{"compound": "Ti4Ru3Cu", "space_group": "Pmmm", "method": "PET-OMAD-S (machine-learned potential)", "volume [Å³/atom]": 14.1}
{"compound": "RuPt3Al4", "space_group": "P4/mmm", "method": "HSE06", "volume [Å³/atom]": 14.0}